DFT results

* Lu2NH2 (P-3m1): DFT-PBEsol product λ⟨ω²⟩ of EPC constant and mean square phonon frequency 1167 meV², logarithmically averaged phonon energy ħω_log 28.1 meV
* LiRuIn2 (Fm-3m): DFT-PBEsol product λ⟨ω²⟩ of EPC constant and mean square phonon frequency 83 meV², logarithmically averaged phonon energy ħω_log 12.1 meV, thermodynamic critical field Hc at 0 K 0 mT
* Nb2MoB2 (P4/mbm): DFT-PBEsol product λ⟨ω²⟩ of EPC constant and mean square phonon frequency 334 meV², logarithmically averaged phonon energy ħω_log 31.4 meV
* Heusler Cu2HfAl (Fm-3m): DFT-PBEsol product λ⟨ω²⟩ of EPC constant and mean square phonon frequency 91 meV², logarithmically averaged phonon energy ħω_log 12.1 meV
* Y3Sc6Tl2PbC3 (P-3m1): DFT (r2SCAN) product λ⟨ω²⟩ of EPC constant and mean square phonon frequency 141 meV², logarithmic moment ω_log of the Eliashberg spectral function at the r2SCAN level 25.6 meV
* TaRh3H (Pm-3m): DFT-PBEsol product λ⟨ω²⟩ of EPC constant and mean square phonon frequency 265 meV², logarithmically averaged phonon energy ħω_log 21.1 meV
* PaAs (Fm-3m): DFT-PBEsol product λ⟨ω²⟩ of EPC constant and mean square phonon frequency 15 meV², logarithmically averaged phonon energy ħω_log 11.3 meV
* ZrTa2NbB4 (Pmm2): DFT-PBEsol product λ⟨ω²⟩ of EPC constant and mean square phonon frequency 482 meV², logarithmically averaged phonon energy ħω_log 32.9 meV
* NaCaAu2P2 (P-3m1): DFT-PBEsol product λ⟨ω²⟩ of EPC constant and mean square phonon frequency 129 meV², logarithmically averaged phonon energy ħω_log 11.6 meV
* HfGeSe (P4/nmm): DFT-PBEsol product λ⟨ω²⟩ of EPC constant and mean square phonon frequency 58 meV², logarithmically averaged phonon energy ħω_log 17.9 meV
* Li3Ga2 (R-3m): DFT-PBEsol product λ⟨ω²⟩ of EPC constant and mean square phonon frequency 216 meV², logarithmically averaged phonon energy ħω_log 17.9 meV
* La2Ga2I (P63/mmc): DFT-PBEsol product λ⟨ω²⟩ of EPC constant and mean square phonon frequency 42 meV², logarithmically averaged phonon energy ħω_log 11.0 meV
* ThSiI (P-3m1): DFT-PBEsol product λ⟨ω²⟩ of EPC constant and mean square phonon frequency 158 meV², logarithmically averaged phonon energy ħω_log 16.2 meV
* Pd2AgH2 (P-3m1): DFT-PBEsol product λ⟨ω²⟩ of EPC constant and mean square phonon frequency 1387 meV², logarithmically averaged phonon energy ħω_log 20.0 meV
* trititanium aluminide (P63/mmc): DFT-PBEsol product λ⟨ω²⟩ of EPC constant and mean square phonon frequency 125 meV², logarithmically averaged phonon energy ħω_log 21.9 meV
* Li2BaAg2Bi2 (R-3m): DFT-PBEsol product λ⟨ω²⟩ of EPC constant and mean square phonon frequency 44 meV², logarithmically averaged phonon energy ħω_log 8.6 meV